Computed values

rev-vdW-DF2//r2SCAN+rVV10 run on clean Cu(111), (cyclopentadienyl)tris(dimethylamido)hafnium adsorbed on a full inhibitor layer of (dimethylamino)dimethyl(octyl)silane (bound by SiMe2(nOct)(NMe2) → SiC12H28N* + ½ H2; 1.3 per nm²), 1.48 nm² periodic slab model (remark: not checked against measurements) finished: adsorption energy for molecular (undissociated) adsorption, negative if favorable = -0.68 eV
HSE06-D3(BJ)//r2SCAN+rVV10 run on amorphous SiO2 surface bearing 4.1 OH groups per nm², HfCl4 adsorbed on a full inhibitor layer of phenol (bound by phenol + OH* → C6H5O* + H2O; 4.1 per nm²), less one molecule per cell,, 1.45 nm² periodic slab model (remark: not checked against measurements; one patch of a glass that a learned potential made; the slab has a lower form) finished: adsorption energy for molecular (undissociated) adsorption, negative if favorable = -0.72 eV
RPBE//r2SCAN+rVV10 run on clean TiN(100) surface, H2 adsorbed on a full inhibitor layer of acetic acid (bound by AcOH → C2H3O2* + ½ H2; 5.6 per nm²), 1.78 nm² periodic slab model (remark: r2SCAN+rVV10 missed its lab check on layers' densities and losses) finished: adsorption energy for molecular (undissociated) adsorption, negative if favorable = 0.10 eV
optB88-vdW//r2SCAN+rVV10 run on clean W(110), SiH3(NSi2H6) adsorbed on a full inhibitor layer of aniline (bound by aniline → C6H6N* + ½ H2; 2.7 per nm²), 1.48 nm² periodic slab model (remark: not checked against measurements; it binds more strongly between the inhibitors) finished: adsorption energy for molecular (undissociated) adsorption, negative if favorable = -0.79 eV